Computed values

Tl₂AsBi (space group I4̄2d, no. 122) | hybrid DFT (HSE06) | DOS within ~0.2 eV of EF: 0.067 states/eV per atom